Simulation summary

With r²SCAN, we obtain for hexagonal Ti2NiPtAl2 [P-6m2] a Fermi-level density of states of 0.53 per eV per atom.

Calculations on monoclinic Mn2O(BO3) [P21/c] with r2SCAN+U yield a largest sphere-integrated spin magnetic moment of 4.16 μ_B and a stabilization energy of the best altermagnetic state over the best competing magnetic state of -20 meV per magnetic atom.